Task: estimate the HSE06 hybrid DFT result for Fe on In's site in InAl3P4 (P-43m) (an ordered alloy) (remark: this method missed its lab check).
Answer: most positive stable charge state 0.00 e and lowest stable net charge -1 e

Task: estimate the r2SCAN + T-matrix and Boltzmann transport result for Mn incorporated on the Zn sublattice (Mn_Zn) in rhombohedral ZnInGaO4 (R3m) (ordered model, q = +1, spin moment 4 μB, without phonon-carrier scattering, n_def = 1×10²⁰ cm⁻³) (remark: this method missed its lab check on dopants that give free carriers; the defect's scattering is probably a little low; leaves out scattering by the defect's spin or reorientation; the real, disordered material conducts heat much less well).
Answer: mode-averaged phonon-defect scattering rate at 0.5 THz with only the interatomic force constants (IFCs) perturbed 0.012 ns⁻¹, mode-averaged phonon-defect scattering rate at 1 THz with only the interatomic force constants (IFCs) perturbed 0.20 ns⁻¹, mode-averaged phonon-defect scattering rate at 1.5 THz with only the interatomic force constants (IFCs) perturbed 1.3 ns⁻¹, mode-averaged phonon-defect scattering rate at 2 THz with only the interatomic force constants (IFCs) perturbed 3.7 ns⁻¹, mode-averaged phonon-defect scattering rate at 3 THz with only the interatomic force constants (IFCs) perturbed 48 ns⁻¹ and mode-averaged phonon-defect scattering rate at 4 THz with only the interatomic force constants (IFCs) perturbed 30 ns⁻¹

Q: What does r2SCAN+rVV10 give for polar o-phase (Pca21) Hf0.5Zr0.5O2(001) with RuAl(110) top and bottom contacts shorted together (8 cation planes thick, ordered alloy, CsCl-type RuAl strained to fit the film, abrupt single-domain model, polarization counted from cubic fluorite, with 1/2 O removed and 1/2 F added for each outermost cation at its top interface, polarized toward the top interface) (remark: the same calculation in HSE06 missed its lab check)?
A: The electron Schottky barrier height with polarization pointing away from the interface is 1.69 eV, the electron Schottky barrier height with polarization pointing toward the interface is 2.26 eV, the Schottky barrier for holes ΦBp (P away from the contact) is 2.92 eV and the hole Schottky barrier height with polarization pointing toward the interface is 2.36 eV.

Task: estimate the r2SCAN+rVV10 result for a C atom (bonded to H and 2 C; 3.2 Å above the adsorbate-free surface's top heavy atom) of intact adsorbed pyridine on OH-terminated α-Al2O3(1-102) with terminal and bridging OH densities of 4.1 and 4.1 nm⁻², respectively (surface concentration Γ = 0.82 nm⁻²).
Answer: d_C-H 1.08 Å, d_min(C–C) 1.38 Å and longest C-C bond distance 1.39 Å

Task: estimate the r2SCAN+rVV10 result for Li and Ga co-doped wurtzite ZnO (16.7% and 16.7% of cation sites, respectively) (zero stress, one Zn32Li8Ga8O48 special quasirandom structure (SQS)).
Answer: mean Z*⊥(O), perpendicular to c -1.99 e and mean c-axis Born effective charge of O -2.05 e

Q: What does GGA-PBEsol give for one adsorbed Ir atom on a (111)-oriented Pt substrate compressed by 1.5% along both in-plane directions (remark: not checked against measurements)?
A: The adatom migration barrier for hopping in the most favourable direction is 0.283 eV.

Task: estimate the PBE0-D3(BJ)/SMD//B3LYP-D4 with no outer waters and a literature proton hydration energy result for the deprotonation of [Pb(C2O4)(H2O)2] to [Pb(C2O4)(OH)(H2O)]⁻ and H⁺ in aqueous solution (ligand, in any protonation state: oxalate) (remark: the same calculation in ωB97M-V/SMD missed its lab check; the method's mean absolute error on like measurements is 4.1 log units).
Answer: acidity constant pK_a at 25 °C 11.7

Task: estimate the HSE06 ΔSCF on r2SCAN+rVV10 geometries result for a surface Ga atom (bonded to 3 As, and to O of the adsorbate; 0.3 Å below the adsorbate-free surface's top heavy atom) beside the adsorbed product of the step MeOH → OMe* + H* (MeOH dissociates at a bond to H) on bare GaAs (110) substrate (surface concentration Γ = 0.74 nm⁻²) (remark: its lab check passed, but had no case like this; the product may have lower forms).
Answer: Ga 2p3/2 BE shift from the substrate signal -0.20 eV

Q: What does r2SCAN meta-GGA give for Cu diffusion along the Σ11 symmetric tilt grain boundary of fcc Rh with boundary plane (113) and tilt axis [1-10] (remark: this method missed its lab check)?
A: The segregation energy relative to the most stable site in bulk Rh (negative = favourable) is -0.13 eV.

Task: estimate the r2SCAN on r2SCAN+rVV10 geometries result for an F atom (in a molecule with no bond to the surface; bonded to I; F-I 1.89 Å; one of 4 alike) of intact adsorbed IF5 on (101)-oriented α-cristobalite SiO2 with a single-silanol surface concentration of 4.9 × 10¹⁴ cm⁻² (surface concentration Γ = 0.61 nm⁻²).
Answer: ground-state Bader charge of F -0.61 e, final-state Bader charge of F, including the core-hole charge 0.04 e, ΔN_Bader of the adsorbate (core-hole state minus ground state, overestimates charge transfer) 0.10 and difference between the highest and lowest initial-state F 1s shifts of like atoms 0.23 eV

Q: What does dielectric-dependent r2SCAN hybrid on r2SCAN geometries give for interstitial Cl at the Frank partial of vacancy type in Si (Fd-3m) (Burgers vector 1/3⟨111⟩, line along ⟨110⟩, fault plane (111), core structure: 5/7 ring, with every atom fourfold, one defect per 15.4 Å of line) (remark: the same calculation in r2SCAN missed its lab check)?
A: The dislocation binding energy of the defect with charge +1, positive if attractive is 2.27 eV.

Q: What does rev-vdW-DF2 give for Mo(N(CH3)2)4 on an Mo(321) slab with 16.2 B per nm² preadsorbed (A = 1.67 nm²) (remark: this method missed its lab check on clean surfaces; includes a transfer of charge that depends on the cell, and is probably overstated; an adsorbed state may be short-lived; the clean surface was searched harder than the layer; it binds differently on the clean surface)?
A: The ΔE_ads relative to the clean surface (positive = weaker adsorption) is 2.75 eV.

Task: estimate the RPBE//rev-vdW-DF2 result for OH adsorbed on Al/Rh-terminated RhAl(110) precovered with 6.9 Al(CH3) per nm² (1.01 nm² cell) (remark: the same calculation in rev-vdW-DF2 missed its lab check on clean surfaces; the surface itself rearranges; the layer rearranges into a higher form than its reference, and a lower one may exist; an adsorbed state may be short-lived).
Answer: ΔE_form (ref. H2O(g) and H2(g)) 0.42 eV and ΔE_ads relative to the clean surface (positive = weaker adsorption) 0.60 eV

Task: estimate the HSE06 on r2SCAN geometries result for an O atom (bonded to 4 In; 2.67 Å from the defect) at an O vacancy (charge 0; the missing O was bonded to 4 In; nearest metals In at 1.9 Å, In at 1.9 Å, In at 2.3 Å, In at 2.4 Å and In at 3.8 Å) in amorphous In-Zn mixed oxide with a molar In-to-Zn ratio of 5:1 (remark: such values missed their lab check; a learned potential made the glass; it may ionize in a larger cell).
Answer: C_Q (e²qQ/h) of ¹⁷O -2.41 MHz

Task: estimate the rev-vdW-DF2 result for an adlayer of dmbd on Al/Ru-terminated RuAl(110) (1.77 nm² cell, dmbd: 2,3-dimethylbutadiene).
Answer: work function Φ at 0.6 nm⁻² 4.52 eV, average net Bader charge on each adsorbate at 0.6 nm^-2 -0.42 e, work function Φ at 1.1 nm⁻² 4.20 eV, average net Bader charge on each adsorbate at 1.1 nm^-2 -0.45 e, work function Φ at 1.7 nm⁻² 3.80 eV and average net Bader charge on each adsorbate at 1.7 nm^-2 -0.57 e

Task: estimate the r2SCAN meta-GGA result for GaAlAs2 (P-4m2) with Cd on 12.5% of the Al sites (1.4×10²¹ cm⁻³) (ordered alloy, periodic array of neutral dopants, at the undoped r2SCAN lattice) (remark: not checked against measurements).
Answer: mean lattice strain Δa/a on cell relaxation 0.410 %, eigenstrain along the c axis 0.485 %, in-plane lattice strain (⊥ c) on relaxing the cell 0.372 %, lattice strain Δa/a0 normalised by the number of dopant atoms per unit volume 2.99 Å³ and computed ΔEg from dopant-induced strain only -0.041 eV